DFT results

optPBE-vdW gives Au substituting for Ag (site 1 of 2) in Fr2Ag2HfSe4 [C2] (1 in 8) a theoretical largest energy gap near the Fermi level of 1.491 eV and a theoretical HOMO-LUMO gap of 1.491 eV.

r2SCAN predicts that a neutral Te-on-Y antisite in Y3In3ZrTe8 [R-3m] (30-atom cell) has an average outward movement of the atoms coordinating the defect site of 0.156 Å and a maximum host-atom displacement of 0.777 Å.